First-principles data

1. a bilayer of H-WSeTe (Se-W-Te from the bottom) on H-WSeTe (Te-W-Se from the bottom) sliding from AbA BcB to AbA CaC stacking, sites lettered from the bottom, anions in capitals: optB86b-vdW (remark: not checked against measurements; sensitive to the choice of valence shells) energy of a shear domain wall (Frenkel-Kontorova model) 0.969 eV/nm, energy of a tensile domain wall (Frenkel-Kontorova model) 1.498 eV/nm, width of a tensile domain wall (Frenkel-Kontorova model) 5.94 nm
2. V_Si(H)_2 complex in the near-interface region of HfO2 on Si(001), distance from interface 1 3.1 Å, within Si, upper (001) face adjoining HfO2: HISS (remark: one site in one model; includes a wider rearrangement of the stack; its rebonding leaves an atom further out short of a bond; the passivant doesn't stay bonded at the defect; its depth differs with its charge; not checked against measurements) binding energy (positive if bound) relative to 2 free H atoms (charge +2 before and after) 3.73 eV, binding energy (positive if bound) relative to 2 free H atoms (Fermi level at the VBM of Si) 5.84 eV
3. substrate-free ZrO2 film with a thickness of 6 cation layers, cut parallel to the (001) plane of the polar Pca21 crystal, polar direction [001], NH3 taken up on top and bottom (1 each per 27 Å² cell), faces identified by the polarization of the freshly cut slab: LDA on r2SCAN+rVV10 geometries (remark: not checked against measurements; the film left that phase as it relaxed, and what it became depends on the search; rough, as the bare film leaves this phase) energy change from the bare film (per NH3 taken up, negative if favorable) -1.718 eV
4. beta-Ga2O3 (C2/m), Na on Ga's site, on the 4i site with 6 O neighbours at a mean 1.99 Å: DD-RSH-CAM displacement of the Na atom from the lattice site (charge +1) 0.08 Å, distance from the Na atom to its nearest neighbour, O (charge 0) 2.10 Å, displacement of the Na atom from the lattice site (charge 0) 0.10 Å
5. HfZrO4 (Pc), Rh(Hf) defect, spin state with total moment 0 μB for defect charge -3 and 1 μB for defect charge -4, metastable form of the defect at charge -3: r2SCAN (remark: it has rearranged away from the named sites; one charge is never the lowest (negative U); such values missed their lab check) relaxation energy (charge -3, from the geometry of charge -4) 1.39 eV, Huang Rhys factor (charge -3, from the geometry of charge -4) 41, effective phonon energy (charge -3, along the -3/-4 configuration coordinate) 30 meV, effective phonon energy (charge -4, along the -3/-4 configuration coordinate) 21 meV
6. the reactant complex of the gas-phase abstraction Ru(C2H5)Cp(CO)2 + Br → Ru(CH3CH)Cp(CO)2 + HBr, doublet: ωB97M-V//ωB97X-D3(BJ) (remark: not checked against measurements) enthalpy at 298 K relative to the separated reactants -63.3 kJ/mol
7. gaseous SiF(NH2), name: amidofluorosilicon: binary-encounter-Bethe (BEB) theory on Hartree-Fock orbitals with an ωB97M-V threshold (remark: this method missed its lab check) peak total electron-impact ionization cross section 6.28 Å²
8. t-Hf0.5Zr0.5O2 (P42/nmc), film constrained in plane to the (101) net of the polar phase, biaxially strained by -3%, own lowest-energy orientation, alloy modeled by one Hf16Zr16O64 SQS: LDA (remark: the same calculation in r2SCAN+rVV10 missed its lab check) energy relative to the polar Pca21 film 31.1 meV per formula unit